transition-state theory on r2SCAN+rVV10 gives a lone Ni ad-atom on Cu(100) (remark: this method missed its lab check on barriers; the prefactor is assumed, and may be tenfold off) a rate per path of exchange with a surface atom (25 °C) of 0.045 s⁻¹, a rate per path of exchange with a surface atom (100 °C) of 28 s⁻¹, a rate per path of exchange with a surface atom (250 °C) of 43000 s⁻¹ and a rate per path of exchange with a surface atom (400 °C) of 2.5e+06 s⁻¹.
transition-state theory on PBEsol predicts that an isolated Ru adatom on Ru(0001) with 0.25 ML of Pb substituted into the surface layer (remark: not checked against measurements; the adatom is metastable, as it's lower once it enters or rearranges the surface; the added element's arrangement is assumed; the prefactor is assumed, and may be tenfold off) has a rate per path of exchange with a surface atom (25 °C) of 1.2e-11 s⁻¹, a rate per path of exchange with a surface atom (100 °C) of 6.5e-07 s⁻¹, a rate per path of exchange with a surface atom (250 °C) of 0.16 s⁻¹ and a rate per path of exchange with a surface atom (400 °C) of 160 s⁻¹.